{"formula": "Be3ZnO4", "sg": "I-42m", "case": "(100) surface, 6.0 Å film", "xc": "r²SCAN", "surface energy per unit area [J m⁻²]": 3.25}
{"formula": "hexagonal ErH3O3", "sg": "P63/m", "case": "(0001) facet, 3.5 Å thick film", "xc": "r²SCAN", "remark": "not the ground state; doubtful: the reference from which the result counts may be unsound", "surface energy per unit area [J m⁻²]": 0.16}
{"formula": "RhNbO4", "sg": "P2/c", "case": "(010) surface, 17.1 Å film", "xc": "BEEF-vdW", "remark": "doubtful: it includes the strain energy of another functional's geometry", "surface energy per unit area [J m⁻²]": 1.33}
{"formula": "MgSc2Se", "sg": "R-3m", "case": "(11-20) surface, 7.2 Å film", "xc": "GGA-PBEsol", "surface energy per unit area [J m⁻²]": 1.02}
{"formula": "orthorhombic strontium cadmium oxide Sr2CdO3", "sg": "Immm", "case": "(001) facet, 10.4 Å thick film", "xc": "sX-LDA", "remark": "doubtful: it includes the strain energy of another functional's geometry", "surface energy per unit area [J m⁻²]": 1.32}
{"formula": "tetragonal InAl2As2Sb", "sg": "I-4m2", "case": "(100) facet, 6.3 Å thick film", "xc": "HSE03", "remark": "doubtful: it includes the strain energy of another functional's geometry", "surface energy per unit area [J m⁻²]": 0.67}
{"formula": "tetragonal KCuFCl2", "sg": "I4/mcm", "case": "(100) facet, 7.0 Å thick film", "xc": "GGA-PBEsol", "surface energy per unit area [J m⁻²]": 0.21}
{"formula": "tetragonal uranium cobalt phosphide UCoP2", "sg": "P4/nmm", "case": "(100) facet, 5.5 Å thick film", "xc": "BEEF-vdW", "remark": "doubtful: it includes the strain energy of another functional's geometry", "surface energy per unit area [J m⁻²]": 1.61}
{"formula": "HfTa2Ge2", "sg": "P4/mbm", "case": "(100) surface, 3.5 Å film", "xc": "r2SCAN+SOC", "remark": "doubtful: it includes the strain energy of another functional's geometry", "surface energy per unit area [J m⁻²]": 2.45}
{"formula": "orthorhombic intermetallic MgPtPd4", "sg": "Cmmm", "case": "(100) facet, 3.9 Å thick film", "xc": "r²SCAN", "surface energy per unit area [J m⁻²]": 1.73}
{"formula": "orthorhombic intermetallic SrPd5Bi2", "sg": "Immm", "case": "(001) facet, 5.7 Å thick film", "xc": "r2SCAN+SOC", "remark": "doubtful: it includes the strain energy of another functional's geometry", "surface energy per unit area [J m⁻²]": 0.90}
{"formula": "tetragonal In2AlAs2Sb", "sg": "I-4m2", "case": "(100) facet, 10.8 Å thick film", "xc": "PET-OMat-S (machine-learned potential)", "surface energy per unit area [J m⁻²]": 0.44}
{"formula": "cubic niobium gallium carbide Nb3Ga2C", "sg": "P4132", "case": "(001) facet, 3.5 Å thick film", "xc": "r2SCAN+D3(BJ)", "surface energy per unit area [J m⁻²]": 2.85}
{"formula": "BiSb3Te6", "sg": "Imm2", "case": "(010) surface, 12.6 Å film", "xc": "HSE06", "remark": "doubtful: it includes the strain energy of another functional's geometry", "surface energy per unit area [J m⁻²]": -0.16}
{"formula": "tetragonal intermetallic Fe2Al", "sg": "I4/mmm", "case": "(100) facet, 4.3 Å thick film", "xc": "PET-OMat-S (machine-learned potential)", "surface energy per unit area [J m⁻²]": 2.31}
{"formula": "In4AlP4Sb", "sg": "Cm", "case": "(11-20) surface, 4.2 Å film", "xc": "r²SCAN", "surface energy per unit area [J m⁻²]": 0.48}